Task: estimate the DD-RSH-CAM result for the V_Ta defect in strontium indium tantalum oxide (Sr2InTaO6) [C2/m] (remark: further charges may be stable).
Answer: ε(-3/-5) − Ev 3.16 eV and Ec − ε(-3/-5) 3.95 eV

Q: What does r2SCAN+rVV10 give for the (102) surface plane of niobium vanadium oxide (NbV3O10) [P-4m2] (O (out of VO) termination above O (out of NbO3), half a layer of O, VO2 (out of VO3), V and VO, from the bulk band edges)?
A: The electron affinity χ is 6.49 eV.

Q: What does r2SCAN+rVV10 give for the (010) surface plane of barium bismuth aluminum sulfide (Ba2BiAlS5) [Cmc21] (S termination above Bi)?
A: The E − E_VBM of occupied surface states is 0.50 eV, the energy separation of unfilled surface states below the conduction-band bottom is 0.11 eV and the direction-averaged surface stress (tensile positive) is 0.5 N/m.

Q: What does HSE06 give for the (0001) surface plane of thallium thulium selenide (TlTmSe2) [R-3m] (half a layer of Tl termination above Se, from the bulk band edges) (remark: 4f levels left out)?
A: The electron affinity χ is 2.10 eV.

Q: What does r2SCAN with HSE06 band edges give for the P_Zn defect in chalcopyrite zinc tin phosphide?
A: The acceptor ionization energy (0/-1) is 1.33 eV and the Ec − ε(0/-1) is 0.34 eV.

Q: What does r2SCAN+rVV10 give for 1T-chromium ditelluride [P-3m1]?
A: The cell volume per atom is 26.0 Å3/atom.

Q: What does r2SCAN give for the (10-10) surface plane of magnesium zinc nitride (Mg8ZnN6) [P63/mcm] (Mg3N2 termination above Mg2ZnN2, from the bulk band edges)?
A: The electron affinity χ is 2.74 eV.

Task: estimate the r2SCAN result for C and N on each other's sites in Ti5C4N [Immm] (charge: 0).
Answer: energy required to interchange two atoms on nearby lattice sites -0.02 eV

Task: estimate the r2SCAN with HSE06 band edges result for the V_Zn defect in Cu2ZnSiTe2S2 [C2].
Answer: unpaired electron count at charge 0 0.00, unpaired electron count at charge -1 1 and unpaired electron count at charge -2 0.00

Q: What does r2SCAN+rVV10 with HSE06 band edges give for the Se_Br defect in barium thorium bromide (BaThBr6) [Pmma] (4i position, fractional coordinates 0.07, 0, 0.86)?
A: The zero-phonon line energy E_ZPL for capture of an electron by the defect with charge 0 is 2.34 eV, the relaxation energy for electron capture in charge state 0 is 0.78 eV, the avg. phonon energy (e⁻ capture at q = 0) is 16 meV, the HR factor S, lower limit (e⁻ capture, charge state 0) is 49.8, the classical nonradiative multiphonon (NMP) barrier for electron capture in charge state 0 is 0.78 eV and the vertical emission energy for radiative electron capture by the 0 state is 1.56 eV.

Q: What does HSE06 give for Al on Hf's site next to interstitial F in monoclinic HfO2 [P21/c] (remark: Al_Hf–F_i(0) can rearrange into a lower defect; Al_Hf–F_i can rearrange into a lower defect)?
A: The metastable acceptor ionization energy (0/-1) is 2.36 eV and the metastable Ec − ε(0/-1) is 3.33 eV.

Task: estimate the r2SCAN+rVV10 with HSE06 band edges result for the Se_P defect in strontium phosphide (Sr5P8) [C2/m] (4i position, fractional coordinates 0.29, 0, 0.74).
Answer: unpaired electron count at charge +1 0.00, unpaired electron count at charge 0 1 and unpaired electron count at charge -1 0.00

Task: estimate the r2SCAN with HSE06 band edges result for the O_As defect in loellingite iron diarsenide.
Answer: ε(+1/0) − Ev 0.92 eV and donor ionization energy (+1/0) 0.39 eV

Task: estimate the r2SCAN result for the (001) surface plane of iridium aluminum germanide (IrAl4Ge) [I41/amd] (half a layer of IrGe termination above 4 Al).
Answer: workfunction 4.28 eV

Q: What does r2SCAN+U+rVV10 give for Mn5O9F [P1]?
A: The monolayer thickness excluding van der Waals radii is 2.17 Å, the monolayer strain on release from the crystal is -0.3 %, the center-to-center distance between adjacent layers in the bulk is 4.38 Å and the min. interlayer contact length is 2.83 Å.

Task: estimate the HSE06 result for the (P_Si–Al_Si) defect complex in 3C-silicon carbide (remark: Al_Si(0) may not be converged).
Answer: complex binding energy (positive = bound) for EF at the VBM 0.26 eV and complex binding energy (positive = bound) for neutral defects 2.48 eV